Calculated properties

hydrogenated amorphous SiC with 42 atomic percent hydrogen (simulated as Si40C44H60), reaction Si-CH3 + NH3 → Si-NH2 + CH4 of one molecule with one Si-CH3 bond, for cleavage of one typical Si–C bond of length 1.88 Å, Si center bound to 4 C, departing C bound to 3 H and 1 Si, angles at C of 106°, 108° and 120° to the bond by rev-vdW-DF2 on r²SCAN+rVV10 geometries (remark: barely checked against measurements; the glass is a bond-switching model; probably about 0.2 eV too low, to judge by coupled cluster on molecules) -> transition-state energy (relative to the free gas and the empty glass) 2.48 eV, activation barrier (from the molecule's lowest state beside the bond) 2.40 eV
bare NiSi(010), in the setting Pnma, whose b is the shortest axis, reaction Ru(tmm)(CO)3 → Ru(tmm)(CO)2* + CO* (Ru(tmm)(CO)3 = tricarbonyl(trimethylenemethane)ruthenium) at a full inhibitor layer of aniline (bound by aniline → C6H6N* + H*; 2.7 per nm²), less one molecule per cell,, 1.13 nm² cell by r²SCAN+rVV10 (remark: not checked against measurements; other bonds change too; the slab has a lower form; the top may be a constrained point on the way into the layer) -> transition-state energy (relative to the separated reactants) -0.02 eV, shift of the transition-state energy by the inhibitor (inhibited less uninhibited surface, each at its best site) 1.46 eV
amorphous HfO2 with 6.7 OH per 100 Å² of surface, reaction [C4H9O3P]H* + Hf(OtBu)4 → [C4H9O3P]Hf(OtBu)3* + tBuOH (Hf(OtBu)4 = tetrakis(tert-butoxo)hafnium) at a full inhibitor layer of butylphosphonic acid (bound by BuPO3H2 + OH* → PC4H10O3* + H2O; 3.3 per nm²), less one molecule per cell,, 1.19 nm² supercell by rev-vdW-DF2//r²SCAN+rVV10 (remark: not checked against measurements; one patch of a glass that a learned potential made) -> transition-state energy (relative to the separated reactants) -0.18 eV
amorphous SiO2 with 4.1 OH per 100 Å² of surface, reaction MoF6 → MoF5* + F* at a full inhibitor layer of butylphosphonic acid (bound by BuPO3H2 + OH* → PC4H10O3* + H2O; 3.4 per nm²), less one molecule per cell,, 1.45 nm² supercell by r²SCAN+rVV10 (remark: not checked against measurements; an unconfirmed saddle; one patch of a glass that a learned potential made; the slab has a lower form) -> transition-state energy (relative to the separated reactants) 0.37 eV, activation barrier (from the adsorbed state) 1.45 eV
clean (0001) surface of ruthenium, reaction [C4H9S]* + HfI4 → I* + [C4H9S]HfI3 at a full inhibitor layer of butanethiol (bound by BuSH → C4H9S* + ½ H2; 5.7 per nm²), 1.57 nm² supercell by optB88-vdW//r²SCAN+rVV10 (remark: not checked against measurements; a higher saddle may lie on the way; an inhibitor lifts off the surface, over an unknown barrier; includes a rearrangement of the surface; the top may be a constrained point on the way into the layer) -> transition-state energy (relative to the separated reactants) 2.12 eV
pristine TiN(100), reaction TiCl4 → TiCl3* + Cl* at a full inhibitor layer of bis(dimethylamino)dimethylsilane (bound by SiMe2(NMe2)2 → SiC4H12N* + C2H6N*; 1.1 per nm²), 1.78 nm² supercell by r²SCAN+rVV10 (remark: not checked against measurements) -> transition-state energy (relative to the separated reactants) -2.73 eV, activation barrier (from the adsorbed state) 0.33 eV, shift of the transition-state energy by the inhibitor (inhibited less uninhibited surface, each at its best site) 0.40 eV, reaction energy (from the separated reactants to the adsorbed products) -3.24 eV
amorphous Ta2O5 with 4.7 OH per 100 Å² of surface, reaction O-H* + Ru(tmm)(CO)3 → O-Ru(CO)3(tmm·H)* (Ru(tmm)(CO)3 = tricarbonyl(trimethylenemethane)ruthenium) at a full inhibitor layer of aniline (bound by aniline + OH* → C6H6N* + H2O; 3.9 per nm²), less one molecule per cell,, 1.27 nm² supercell by ωB97M-V//r²SCAN+rVV10 (remark: not checked against measurements; one patch of a glass that a learned potential made; the slab has a lower form) -> transition-state energy (relative to the separated reactants) 0.58 eV, activation barrier (from the adsorbed state) 1.30 eV, shift of the transition-state energy by the inhibitor (inhibited less uninhibited surface, each at its best site) 0.34 eV, reaction energy (from the separated reactants to the adsorbed products) -0.81 eV
β-Si3N4(0001) with surface group densities of 6.0 nm⁻² for NH2 and 6.0 nm⁻² for NH, etch step (*N)ZrF3 + HF(g) → *NH + ZrF4(g) (HF breaking the last Zr-N back bond; once the site has reacted with 2 HF; Zr in place of the reacting Si atom; the site also has a dative bond to *NH2), 1.50 nm² surface cell by HSE06-D3(BJ)//r²SCAN+rVV10 (remark: r2SCAN+rVV10 missed its lab check on barriers) -> transition-state energy (relative to the separated reactants) 0.38 eV, reverse barrier (from the adsorbed products) 1.79 eV, overall barrier (largest rise from any state to a later one, desorption included) 1.92 eV
amorphous SiCN:H with a hydrogen content of 39 at.% (simulation cell Si36N22C28H54), reaction Si-CH3 + HF → Si-F + CH4 of one molecule with one Si-CH3 bond, for one 1.87 Å Si–C bond selected for low transition-state energy, attacked Si coordinated by 2 N and 2 C, leaving C by 3 H and 1 Si, at 110°, 111° and 113° to the breaking bond by PBE0-D3(BJ) on r²SCAN+rVV10 geometries (remark: barely checked against measurements; the glass is a bond-switching model; other bonds change too; probably about 0.2 eV too low, to judge by coupled cluster on molecules) -> transition-state energy (relative to the free gas and the empty glass) 1.18 eV, activation barrier (from the molecule's lowest state beside the bond) 1.85 eV
bare Co(0001), reaction Ru(EtCp)2 → C14H17Ru* + H* (by C-H scission; Ru(EtCp)2 = bis(ethylcyclopentadienyl)ruthenium) at a full inhibitor layer of butanal (bound by butanal → C4H7O* + ½ H2; 6.1 per nm²), 1.47 nm² cell by rev-vdW-DF2//r²SCAN+rVV10 (remark: not checked against measurements; a structure isn't fully relaxed; from a constrained structure, not a true saddle; the inhibitors move aside, over an unknown barrier) -> transition-state energy (relative to the separated reactants) 3.80 eV, activation barrier (from the adsorbed state) 4.25 eV, shift of the transition-state energy by the inhibitor (inhibited less uninhibited surface, each at its best site) 4.19 eV
bare Cu(111), reaction HfCl4 → HfCl3* + Cl* at a full inhibitor layer of ethanethiol (bound by EtSH → C2H5S* + ½ H2; 6.1 per nm²), 1.48 nm² cell by rev-vdW-DF2//r²SCAN+rVV10 (remark: not checked against measurements; from a constrained structure, not a true saddle; includes a rearrangement of the surface; the inhibitors move aside, over an unknown barrier) -> transition-state energy (relative to the separated reactants) 0.69 eV, activation barrier (from the adsorbed state) 0.96 eV, shift of the transition-state energy by the inhibitor (inhibited less uninhibited surface, each at its best site) 1.32 eV
clean (110) surface of tungsten, reaction Ru(tmm)(CO)3 → C7H5O3Ru* + H* (by C-H scission; Ru(tmm)(CO)3 = tricarbonyl(trimethylenemethane)ruthenium) at a full inhibitor layer of butanethiol (bound by BuSH → C4H9* + S* + ½ H2; 2.7 per nm²), less one molecule per cell,, 1.48 nm² supercell by rev-vdW-DF2//r²SCAN+rVV10 (remark: not checked against measurements; a lower path may exist; other bonds change too; the inhibitors move aside, over an unknown barrier; the top may be a constrained point on the way into the layer) -> transition-state energy (relative to the separated reactants) -0.85 eV, shift of the transition-state energy by the inhibitor (inhibited less uninhibited surface, each at its best site) 4.15 eV